[harmonic transition-state theory on rev-vdW-DF2] ring-to-chain isomerization of adsorbed C6 on Si-terminated NiSi2(111), chain-C6: a chain of bare carbon atoms, ring-C6: a ring of bare carbon atoms (remark: this method missed its lab check on barriers; the surface itself rearranges): log10(k1/s⁻¹), forward step, T = 200 °C = 7.1, log10(k1/s⁻¹), forward step, T = 300 °C = 8.2, log10(k1/s⁻¹), forward step, T = 400 °C = 9.0, log10 of the reverse rate constant in s⁻¹ at 300 °C = -5.9
[harmonic transition-state theory on RPBE//rev-vdW-DF2] *Ta(CH3)Cl2 → *TaCl2 + *CH3 on the Al-terminated (110) facet of Al3Ta: log10(k1/s⁻¹), forward step, T = 200 °C = 8.6, log10(k1/s⁻¹), forward step, T = 300 °C = 9.5, log10(k1/s⁻¹), forward step, T = 400 °C = 10.1, log10(k_rev/s⁻¹) at 300 °C, per site at unit coverages = 6.8